First-principles data

Task: estimate the PBEsol (partly with r2SCAN force constants) + T-matrix and Boltzmann transport result for nickel at an interstitial site in c-In2O3 (BTE-RTA, T = 300 K, q = +4, n_def = 1e20 cm⁻³, carrier-phonon scattering not included) (remark: the same calculation in r2SCAN missed its lab check on dopants that give free carriers; the defect's scattering is probably a little low).
Answer: frequency up to which the spectral thermal conductivity integrates to 50% of κ_lat 1.1 THz and phonon MFP Λ at κ_cum/κL = 50% 150 nm

Q: What does rev-vdW-DF2 give for the dissociation of adsorbed CHCCHC into adsorbed CCHCC and H on Ir(100) (remark: this method missed its lab check)?
A: The activation barrier relative to the adsorbed reactant is 1.05 eV.

Task: estimate the r2SCAN+rVV10 result for the band of the bend of OH bonded to two Zr (the highest in wavenumber of 4 such; one mode per cell) at the reacting site after the step O-H* + MoO2Cl2 → O-MoO2Cl* + HCl on hydroxylated m-ZrO2(001) surface at a bridging OH coverage of 7.5 nm⁻² (A_cell = 1.1 nm²) (remark: such values missed their lab check in r2SCAN+rVV10; the product may have lower forms).
Answer: harmonic frequency 1146 1/cm and harmonic wavenumber after deuteration (H → D) 828 1/cm

Task: estimate the HSE06-D3(BJ)//r2SCAN+rVV10 result for the ligand transfer F* + BCl3 → Cl* + BFCl2, which hands Cl to a top Sn atom (originally bonded to 6 F; already with 1 Cl in place of as many F) on SnF4 (001) (A = 1.65 nm² per surface cell) (remark: not checked against measurements).
Answer: adsorption energy before reaction (negative if bound) -0.29 eV, energy of the adsorbed products relative to the separated reactants, before desorption 0.51 eV and net reaction energy including product desorption, relative to the separated reactants, for the lowest-energy surface form found -0.05 eV

Q: What does HSE06 give for migration of the Zr_{Sc}–v_{Sc} pair in cubic O3Sc2 [Ia-3, no. 206] (path: the lowest for long-range travel, charge -2) (remark: not checked against measurements)?
A: The migration energy is 3.08 eV.

Q: What does HSE06 give for a boron–lithium defect pair (B_{Al}–Li_{Al}) in w-AlN (charge -1, spin 1/2, about C1 symmetry, nucleus: Al with 4 N at 1.88 to 1.93 Å, 4.31 Å from the atom with the most spin) (remark: the isotropic part lacks core polarization)?
A: The smallest-magnitude principal component of A(²⁷Al) is 6.17 MHz, the aluminum-27 A-tensor principal value ranked second by magnitude is 6.26 MHz and the largest-magnitude principal component of A(²⁷Al) is 14.4 MHz.

Q: What does ωB97M-V//ωB97X-D3(BJ) give for the gas-phase reaction Ru(EtCp)(dmpd) + Si(NH2)4 → Ru(EtCp)(NH2) + Si(NH2)3(CH(C(CH2)(CH3))2) (second reactant: a molecular model of an amino group; surface modeled: silicon nitride; dmpd: 2,4-dimethylpentadienyl) (remark: not checked against measurements; another of the model's groups binds in the highest saddle, which may lie too low)?
A: The H(TS) − ΣH(isolated starting reactants) at 298 K for step 2 of 2 on the singlet path is 204.5 kJ mol⁻¹.

Q: What does HSE06 on r2SCAN geometries give for an In atom (neighbours O at 2.10, 2.16, 2.19, 2.20 and 2.23 Å; nearest metal Zn at 2.95 Å; 2.63 Å from the defect) at an O vacancy with one H 3.9 Å away (charge 0; as H on metal; the missing O was bonded to 1 In and 3 Zn; the metals nearest to the vacant site are In at 1.9 Å, Zn at 1.9 Å, In at 2.4 Å, In at 2.6 Å and Zn at 3.2 Å) in amorphous In-Zn oxide (In:Zn = 1:2) (remark: not checked against measurements; a learned potential made the glass; it may ionize in a larger cell; this method's Ga and In couplings were 30 to 70% too small in two measured radicals; the isotropic part lacks core polarization; this form is never the stable one in HSE06)?
A: The Fermi contact term for ¹¹⁵In is 51.8 MHz, the principal value of A(¹¹⁵In) with the smallest magnitude is 48.1 MHz, the principal ¹¹⁵In hyperfine coupling constant of intermediate magnitude is 48.7 MHz and the ¹¹⁵In hyperfine coupling tensor principal component (largest in magnitude) is 58.6 MHz.

Q: What does DD-r2SCAN give for an aluminum-for-yttrium substitution in bixbyite O3Y2 (at the Y site with 6 O neighbors (average distance 2.28 Å), spin moment 1 μB in the +1 charge state and 0 μB in the 0 charge state) (remark: such values missed their lab check)?
A: The Franck–Condon relaxation energy in charge state +1 after a vertical transition from charge state 0 is 1.27 eV, the SHR in charge state +1, from the geometry of charge state 0 is 32, the accepting-mode phonon energy ħΩ for charge state +1, along the +1/0 configuration coordinate is 34 meV, the Franck–Condon relaxation energy in charge state 0 after a vertical transition from charge state +1 is 1.37 eV, the SHR in charge state 0, from the geometry of charge state +1 is 33 and the accepting-mode phonon energy ħΩ for charge state 0, along the +1/0 configuration coordinate is 37 meV.

Task: estimate the r2SCAN+rVV10//rev-vdW-DF2 result for solid Al(C13H30N3S)(Me)2 (C13H30N3S has SMILES CC(C)(C)N=S(C)(=NC(C)(C)C)[N-]C(C)(C)C) (type: molecular crystal, space group: P21/c, Z (primitive): 8, model: ordered (actual crystal disordered)) (remark: the same calculation in rev-vdW-DF2 missed its lab check on differences between like compounds).
Answer: sublimation energy at 0 K without ZPE 113.2 kJ mol⁻¹ and molar enthalpy of sublimation at T = 298 K, taken as the electronic sublimation energy minus 2RT 108.2 kJ mol⁻¹

Task: estimate the HSE06 on r2SCAN geometries result for an O atom (bonded to 2 In and 2 Zn; 3.52 Å from the defect) at an O vacancy holding two H (charge +2; as one H on metal and a hydroxyl; the missing O was bonded to 4 In; nearest metals In at 2.1 Å, In at 2.3 Å, In at 2.3 Å, In at 2.6 Å and Ga at 3.5 Å) in amorphous InGaZnO_x (In/Ga/Zn molar ratio 3/1/2) (remark: such values missed their lab check; a learned potential made the glass).
Answer: ¹⁷O NMR quadrupolar coupling parameter C_Q 1.45 MHz

Q: What does HSE06 give for Be on Ga's site next to In on Ga's site in beta-Ga2O3 [C2/m] (charge 0, spin 1/2, on the Ga site with 4 O at a mean 1.84 Å and the Ga site with 6 O at a mean 2.00 Å, about C1 symmetry, nucleus: O with 3 Ga at 1.83 to 1.95 Å, 2.96 Å from the atom with the most spin)?
A: The a_iso(¹⁷O) is -3.35 MHz, the uniaxial hyperfine constant b of the oxygen-17 nucleus (A∥ = a + 2b) is -3.22 MHz, the ¹⁷O quadrupole coupling constant is 5.20 MHz, the asymmetry parameter η is 0.40, the net unpaired spin inside the atomic Voronoi polyhedron is 0.016 electrons and the s-orbital spin population in the atom's PAW sphere is 0.001 electrons.

Task: estimate the BEEF-vdW on rev-vdW-DF2 geometries result for an ordered monolayer of the phosphonic acid C4H11O3P (R-PO(OH)2 → RPO3H* + ½ H2, R = butyl) on bare CoSi2(111), ending in a Si-Co-Si trilayer (remark: not checked against measurements; a small difference, which magnifies errors; at one density or more, a packing that reacted further is lower, so the layer may not last; at one density or more, a proton has passed between the heads, so the equation gives their average form; at one density or more, includes a rearrangement of the surface).
Answer: reaction energy per additional molecule as coverage goes from 3.28 to 4.10 nm⁻² (negative if favourable) -2.1 eV

Q: What does r2SCAN+rVV10 give for P42/nmc-phase Hf0.75Zr0.25O2 whose cation sites are 6.25% La and whose O sites are 1.56% vacant, the vacancies compensating the dopant (fully relaxed Hf23Zr7La2O63 supercell, one special quasi-random structure) (remark: not checked against measurements; the tetragonal cell is distorted, and is tetragonal only on average)?
A: The shortest cell edge in the pseudocubic setting is 5.108 angstrom, the intermediate pseudo-cubic cell parameter is 5.109 angstrom and the longest pseudocubic lattice constant is 5.193 angstrom.

Task: estimate the r2SCAN result for an O atom (bonded to 1 In and 3 Ga; 3.71 Å from the defect) at interstitial H (charge +1; as a hydroxyl; nearest metals Ga at 2.3 Å, Zn at 2.3 Å, Ga at 2.4 Å, Ga at 2.5 Å and In at 2.8 Å) in amorphous InGaZnO_x (In/Ga/Zn molar ratio 1/4/1) (remark: such values missed their lab check; a learned potential made the glass).
Answer: ¹⁷O NMR quadrupolar coupling parameter C_Q 1.58 MHz and electric field gradient asymmetry parameter 0.73

Q: What does r2SCAN+rVV10//rev-vdW-DF2 give for atomic nitrogen bound to Rh(111) in the presence of 1.9 preadsorbed acac ligands per nm² (1.57 nm² cell, acac: acetylacetonate) (remark: the same calculation in rev-vdW-DF2 missed its lab check on clean surfaces; the slab's lower magnetic state isn't used)?
A: The formation energy with NH3(g) and H2(g) as reference states is 0.35 eV.

Q: What does TASK give for an In vacancy near the interface of In0.5Ga0.5As strained in-plane to the InP(001) lattice (6.7 Å from interface 1 on the InP side, site with 4 P neighbors) (remark: one site in one model; the defect moves or rebonds away from this site; the same calculation in HSE06 missed its lab check)?
A: The effective electron correlation energy, U_eff, of the defect in charge state +2 is -0.63 eV and the effective electron correlation energy, U_eff, of the defect in charge state +1 is 1.33 eV.

Q: What does r2SCAN ΔSCF give for an O atom (neighbours Zn at 1.97 Å (which has 4 O), In at 2.07 Å (6 O), In at 2.14 Å (5 O); 2.97 Å from the defect) at interstitial H (charge -1; as H on metal; nearest metals In at 1.8 Å, In at 1.9 Å, In at 3.0 Å, In at 3.5 Å and Zn at 3.6 Å) in amorphous ternary oxide containing indium and zinc in a mole ratio of 5 to 1 (remark: not checked against measurements; a learned potential made the glass; usually not the lowest form at this charge; without the cell's charged background, about 0.2 eV higher per unit of positive charge)?
A: The O 1s XPS binding energy shift vs. the mean over O atoms in the defect-free film is -0.13 eV.

Q: What does PBEsol on rescaled r2SCAN geometries give for a free-standing (001) slab, 3.14 nm thick, of iridium silicide IrSi [Pnma, no. 62] (40-atomic-layer slab, Si-terminated on both sides, unrelaxed spacing of 0.89 Å to the subsurface Ir layer)?
A: The N(EF) is 0.389 states/(eV atom).

Q: What does HSE06 give for a tungsten–hydrogen defect pair (W_{Hf}–H_{i}) in hafnium zirconium oxide HfZrO4 [Pc, no. 7] (polar orthorhombic phase, Hf and Zr in alternate (001) planes, charge -2, spin 1/2, about C1 symmetry, nucleus: W with 1 H at 1.71 Å, 6 O at 2.06 to 2.29 Å and 1 Zr at 2.91 Å, part of the defect and with the most spin) (remark: transition-metal guests' couplings missed their lab check; the orbital term is left out, and may be large; the isotropic part lacks core polarization; in a test radical the isotropic part was over 25% off the all-electron value)?
A: The b(¹⁸³W) (hyperfine tensor with A∥ = a + 2b) is 23.0 MHz.

Q: What does r2SCAN give for an O atom (bonded to 2 Ga and 1 Zn; 2.87 Å from the defect) at an O vacancy holding two H (charge 0; as two H on metals; the missing O was bonded to 2 Ga and 1 Zn; nearest metals Ga at 1.7 Å, Ga at 2.9 Å, Ga at 3.1 Å, Zn at 3.6 Å and Ga at 3.7 Å) in amorphous ternary oxide containing gallium and zinc in a mole ratio of 1 to 1 (remark: not checked against measurements; a learned potential made the glass; includes a lasting rearrangement of the glass; with the core hole its sign may differ)?
A: The O 1s binding energy shift in the initial-state approximation, relative to the O mean in the pristine film is 0.05 eV and the change in the atom's initial-state O 1s binding energy on introducing the defect is 0.32 eV.

Task: estimate the harmonic transition-state theory on r2SCAN+rVV10//rev-vdW-DF2 result for the reaction Hf(CH3O)(MeCp)2(NH3)* → Hf(CH3OH)(MeCp)2(NH2)* on Hf/N-terminated HfN(100) (remark: the same calculation in rev-vdW-DF2 missed its lab check on barriers; the path's real top is probably higher; only an estimate, as no saddle converged).
Answer: decadic logarithm of the forward rate coefficient in s⁻¹ at 200 °C 2.0, decadic logarithm of the forward rate coefficient in s⁻¹ at 300 °C 3.7, decadic logarithm of the forward rate coefficient in s⁻¹ at 400 °C 4.9 and lg(k_rev/s⁻¹) at 300 °C 8.4

Task: estimate the HSE06 on r2SCAN+rVV10 geometries result for the polar Pca2₁ phase of Hf0.5Zr0.5O2 with 3.12 cat.% Zn and compensating vacancies on 1.56% of O sites (film orientation (001), biaxial strain +2%, one Zr16Hf15ZnO63 SQS, switching path: uniform, via tetragonal) (remark: the band's highest image may be no saddle; the tetragonal structure is no minimum here, so the path may pass by others).
Answer: calculated energy band gap (at the transition state) 5.51 eV

Task: estimate the RPBE on rescaled r2SCAN geometries (VASP) result for Mg solute atom at an Au lattice site, coherent TB on (111), in Au [Fm-3m, no. 225] (with respect to the same site in the bulk) (remark: not checked against measurements).
Answer: site energy ΔE in a hexagonal (ABA) stacking environment, 0.0 Å from the central plane of the planar defect -0.006 eV and E_seg (cubic stacking, 2.4 Å from the fault midplane) -0.007 eV